Simulation summary

Calculations on a parallel bilayer of H-MoTe2 in AbA AbA stacking (under a vertical pressure of 4 GPa, sites lettered from the bottom, anions in capitals) with optB86b-vdW (remark: not checked against measurements; sensitive to the choice of valence shells) yield an energy (enthalpy) relative to AbA BcB stacking of 276.53 meV per unit cell and an interlayer spacing between the facing atomic planes of 3.732 Å. With r2SCAN+rVV10, we obtain for 2L MoS₂ (R-type, midpoint of the AbA BcB → AbA CaC path) (compressive normal stress of 0.5 GPa across the layers, letters run bottom to top, capital letters denote anions) (remark: not checked against measurements) an energy (enthalpy) relative to AbA BcB stacking of 17.31 meV per unit cell and an interlayer spacing between the facing atomic planes of 3.148 Å. Calculations on a MoSe₂ bilayer in the fully eclipsed AA configuration (AbA AbA) (compressive normal stress of 8 GPa across the layers, letters run bottom to top, capital letters denote anions) with r2SCAN+rVV10 (remark: not checked against measurements) yield an energy (enthalpy) relative to AbA BcB stacking of 342.69 meV per unit cell and an interlayer spacing between the facing atomic planes of 3.281 Å. With r2SCAN+rVV10, we obtain for a parallel bilayer of WSe2 midway between AbA BcB and AbA CaC stacking (under a vertical pressure of 8 GPa, sites lettered from the bottom, anions in capitals) (remark: not checked against measurements) an energy (enthalpy) relative to AbA BcB stacking of 59.80 meV per unit cell and an interlayer spacing between the facing atomic planes of 2.830 Å. Calculations on a parallel bilayer of WS2 midway between AbA BcB and AbA CaC stacking (under a vertical pressure of 2 GPa, sites lettered from the bottom, anions in capitals) with rev-vdW-DF2 (remark: not checked against measurements; sensitive to the choice of valence shells) yield an energy (enthalpy) relative to AbA BcB stacking of 27.05 meV per unit cell and an interlayer spacing between the facing atomic planes of 2.958 Å.